Simulation summary

- near-interface oxygen vacancy in a-Al2O3/a-SiO2, distance from interface 1 into the amorphous Al2O3: 2.6 Å: HISS (remark: one site in one model; shallow levels aren't counted; a nearby site is lower; a lower state of another sort isn't counted; a lower structure may be missing) q(EF = E_VBM), a-Al2O3 2 e, equilibrium defect charge in the n-type limit, EF = EC of amorphous Al2O3 -2 e